rev-vdW-DF2 on r²SCAN+rVV10 geometries gives one He atom on free-standing graphene with a six-atom hole (one ring) whose 6 rim atoms each carry one H (remark: r2SCAN+rVV10 missed its lab check on the few such cases measured) an Ead at the equilibrium physisorption distance (negative means bound) of -0.024 eV. r²SCAN+rVV10 predicts that AlMe2Cl adsorbed on α-cristobalite SiO2(101) with 4.9 single silanols per nm² (adsorbed as the whole molecule, 0.61 per square nanometre) (remark: this method missed its lab check) has an adsorption energy relative to ½ [AlMe2Cl]2 of -0.73 eV. r²SCAN+rVV10 predicts that the reaction GaH(g) → GaH* (adsorption of a growth species) on H-terminated GaN(0001)-(2×2) with N adatoms (1.05 nm² supercell) (remark: not checked against measurements; a bond of the slab itself opens) has a reaction energy for adsorption (negative if exothermic) of -2.60 eV. HSE06-D3//r²SCAN+rVV10 predicts that AlMe3 adsorbed on amorphous Si3N4 with 4.3 NH2 and 4.3 NH per nm² (adsorbed as the whole molecule, 0.86 per square nanometre) (remark: not checked against measurements; one small patch, and a learned potential made the glass; the surface is metastable, as it has a lower form) has an adsorption energy relative to half a TMA dimer in the gas phase of -1.26 eV. RPBE on rescaled rev-vdW-DF2 geometries predicts that H adsorbed on Mo(110) (1.8 H atoms per nm², energetically preferred site) (remark: the same calculation in rev-vdW-DF2 missed its lab check on pure metals) has an adsorption energy of H relative to ½ H₂(g) (negative = exothermic) of -0.58 eV. r²SCAN+rVV10 on rescaled rev-vdW-DF2 geometries gives atomic O on the Si-terminated TaSi2(10-12) surface (1.0 O atoms/nm², most stable site) (remark: the same calculation in rev-vdW-DF2 missed its lab check on pure metals) an O adsorption energy E_ads referenced to gas-phase H₂O minus H₂ (negative values are exothermic) of -1.59 eV. BEEF-vdW on rescaled rev-vdW-DF2 geometries predicts that Cl adsorbed on Ir(100) (1.7 Cl atoms per nm², energetically preferred site) (remark: the same calculation in rev-vdW-DF2 missed its lab check on pure metals; the real surface reconstructs, unlike this one) has an adsorption energy (Cl taken from gaseous HCl minus ½ H2, negative if exothermic) of -1.02 eV. ωB97M-V//r²SCAN+rVV10 gives (CH3)2AlCl adsorbed on the Ge(111) surface with each topmost Ge bonded to a single Cl (adsorbed as the whole molecule, 0.80 per square nanometre) (remark: not checked against measurements) an adsorption energy relative to ½ [AlMe2Cl]2 of 0.28 eV. RPBE-D3//r²SCAN+rVV10 gives AlMe2Cl adsorbed on chlorinated monoclinic HfO2(-111), with 2.3 terminal Cl and 6.9 bridging Cl per nm² (coverage 0.76 per nm², intact) (remark: not checked against measurements) an adsorption energy relative to ½ [AlMe2Cl]2 of -0.08 eV. r²SCAN+rVV10 predicts that AlCl₃ precursor or reactant on an unpassivated β-Mo₂N(001) surface (adsorbed as the whole molecule, 0.69 per square nanometre) (remark: this method missed its lab check; the surface is metastable, as it has a lower form) has a ΔE_ads relative to ½ Al₂Cl₆(g) of -2.60 eV. HSE06-D3//r²SCAN+rVV10 gives AlMe3 adsorbed on AlN(0001), with OH on three in four of the top Al atoms and H2O on the rest (adsorbed as the whole molecule, 1.00 per square nanometre) (remark: not checked against measurements; the slab has an unscreened polarization field; the surface is metastable, as it has a lower form) an adsorption energy relative to half a TMA dimer in the gas phase of -0.87 eV. RPBE//r²SCAN+rVV10 predicts that the reaction InCH3(g) → InCH3* (adsorption of a growth species) on clean GaAs(001)-(2×4)β2 (2.55 nm² supercell) (remark: not checked against measurements) has a reaction energy for adsorption (negative if exothermic) of -1.09 eV.